First-principles data

| compound | symmetry | case | method | remark | result |
|---|---|---|---|---|---|
| single Al atom adsorbed on Al(100) | - | - | r2SCAN+rVV10 | this method missed its lab check on barriers | lowest hopping diffusion barrier 0.636 eV; exchange-mechanism migration barrier of the adatom at the surface 0.244 eV |
| hexagonal CdSe | - | C_Se defect | r2SCAN+rVV10 with HSE06 band edges | - | 0–0 transition energy for electron capture starting from charge state 0 0.88 eV; Franck-Condon shift dFC for capture of an electron by a center of charge 0 0.41 eV; average phonon energy for electron capture in charge state 0 19 meV; lower bound on the Huang–Rhys factor S for electron capture in charge state 0 21.6; classical energy barrier to non-radiative electron capture by the defect in charge state 0 0.14 eV; full width at half maximum of the emission band at 300 K for electron capture at charge 0 0.35 eV |
| bulk solid InF3 | R-3c | etch reaction InF3(s) + 2 CH4(g) → InF(CH3)2(g) + 2 HF(g) | r2SCAN+rVV10 | - | overall energy of reaction per atom etched 5.03 eV |
| diamond cubic Si | Fd-3m | Sn on Si's site next to Zn on Si's site, charge -1, spin 1/2, about C3v symmetry, nucleus: Si with 4 Si at 2.35 to 2.36 Å, 5.99 Å from the atom with the most spin, mean of 3 alike | hybrid DFT (HSE06) | - | N↑ − N↓ in the atom's Voronoi cell 0.013 electrons; s-projected spin magnetization within the atom's PAW sphere 0.001 electrons; atomic p spin population ρp (PAW sphere) 0.005 electrons; d-projected spin magnetization within the atom's PAW sphere 0.001 electrons |